DFT results

crystal; space group; system; method; remark; MLIP activation barrier Ea for NH3 dissociation from the gas phase at MLIP-optimized geometries [eV]
HfCrSi; Pnma; (210) surface; PET-MAD, on structures that it relaxed and DFT didn't; on (210), with the saddle 0.55 eV below the gas; 0.00